| Crystal | System | Functional | Result |
|---|---|---|---|
| free pair of neutral antimony and thallium atoms | minimum-energy electronic state among those found | scalar-relativistic r²SCAN | energy of the HOMO with the atoms 2.6 Å apart -4.50 eV |
| free pair of neutral silicon and cadmium atoms | minimum-energy electronic state among those found | scalar-relativistic r²SCAN | energy of the HOMO with the atoms 1.8 Å apart -5.28 eV; energy of the HOMO with the atoms 2 Å apart -5.07 eV; energy of the HOMO with the atoms 2.2 Å apart -4.88 eV; energy of the HOMO with the atoms 2.4 Å apart -4.74 eV |
| free pair of neutral neon and magnesium atoms | minimum-energy electronic state among those found | scalar-relativistic r²SCAN | energy of the HOMO with the atoms 1.4 Å apart -4.12 eV; energy of the HOMO with the atoms 1.5 Å apart -4.13 eV; energy of the HOMO with the atoms 1.6 Å apart -4.16 eV; energy of the HOMO with the atoms 1.8 Å apart -4.23 eV; energy of the HOMO with the atoms 2 Å apart -4.32 eV; energy of the HOMO with the atoms 2.2 Å apart -4.43 eV |
| free pair of neutral calcium and zirconium atoms | minimum-energy electronic state among those found | scalar-relativistic r²SCAN | energy of the HOMO with the atoms 1.2 Å apart -4.14 eV; energy of the HOMO with the atoms 1.3 Å apart -3.51 eV; energy of the HOMO with the atoms 1.4 Å apart -3.02 eV; energy of the HOMO with the atoms 1.5 Å apart -2.70 eV; energy of the HOMO with the atoms 1.6 Å apart -2.52 eV; energy of the HOMO with the atoms 1.8 Å apart -2.45 eV |
| free pair of neutral nitrogen and gallium atoms | minimum-energy electronic state among those found | scalar-relativistic r²SCAN | energy of the HOMO with the atoms 0.9 Å apart -7.80 eV; energy of the HOMO with the atoms 1 Å apart -8.01 eV; energy of the HOMO with the atoms 1.1 Å apart -7.76 eV; energy of the HOMO with the atoms 1.2 Å apart -7.34 eV; energy of the HOMO with the atoms 1.3 Å apart -6.97 eV; energy of the HOMO with the atoms 1.4 Å apart -6.60 eV |
| free pair of neutral phosphorus and manganese atoms | minimum-energy electronic state among those found | scalar-relativistic r²SCAN | energy of the HOMO with the atoms 1.1 Å apart -3.67 eV; energy of the HOMO with the atoms 1.2 Å apart -3.63 eV; energy of the HOMO with the atoms 1.3 Å apart -3.89 eV; energy of the HOMO with the atoms 1.4 Å apart -4.29 eV; energy of the HOMO with the atoms 1.5 Å apart -4.07 eV; energy of the HOMO with the atoms 1.6 Å apart -4.20 eV |
| an isolated pair of neutral K and Kr atoms | lowest electronic state found | scalar-relativistic r²SCAN | energy of the HOMO with the atoms 2 Å apart -2.38 eV; energy of the HOMO with the atoms 2.2 Å apart -2.36 eV; energy of the HOMO with the atoms 2.4 Å apart -2.35 eV; energy of the HOMO with the atoms 2.6 Å apart -2.35 eV; energy of the HOMO with the atoms 2.8 Å apart -2.37 eV; energy of the HOMO with the atoms 3 Å apart -2.39 eV |
| free pair of neutral titanium and tellurium atoms | minimum-energy electronic state among those found | scalar-relativistic r²SCAN | energy of the HOMO with the atoms 2 Å apart -4.31 eV; energy of the HOMO with the atoms 2.2 Å apart -4.66 eV |
| an isolated pair of neutral Se and Hg atoms | lowest electronic state found | scalar-relativistic r²SCAN | energy of the HOMO with the atoms 2.4 Å apart -5.60 eV |
| free pair of neutral fluorine and gold atoms | minimum-energy electronic state among those found | scalar-relativistic r²SCAN | energy of the HOMO with the atoms 0.6 Å apart -6.10 eV; energy of the HOMO with the atoms 0.7 Å apart -5.79 eV; energy of the HOMO with the atoms 0.8 Å apart -5.28 eV; energy of the HOMO with the atoms 0.9 Å apart -4.82 eV; energy of the HOMO with the atoms 1 Å apart -4.67 eV; energy of the HOMO with the atoms 1.1 Å apart -4.92 eV |
| an isolated pair of neutral Cr and Ba atoms | lowest electronic state found | scalar-relativistic r²SCAN | energy of the HOMO with the atoms 1.3 Å apart -3.86 eV; energy of the HOMO with the atoms 1.4 Å apart -3.49 eV; energy of the HOMO with the atoms 1.5 Å apart -3.23 eV; energy of the HOMO with the atoms 1.6 Å apart -3.05 eV; energy of the HOMO with the atoms 1.8 Å apart -2.75 eV; energy of the HOMO with the atoms 2 Å apart -3.02 eV |
| free pair of neutral aluminum and rubidium atoms | minimum-energy electronic state among those found | scalar-relativistic r²SCAN | energy of the HOMO with the atoms 1.1 Å apart -3.06 eV; energy of the HOMO with the atoms 1.2 Å apart -3.02 eV; energy of the HOMO with the atoms 1.3 Å apart -3.05 eV; energy of the HOMO with the atoms 1.4 Å apart -3.09 eV; energy of the HOMO with the atoms 1.5 Å apart -3.13 eV; energy of the HOMO with the atoms 1.6 Å apart -3.14 eV |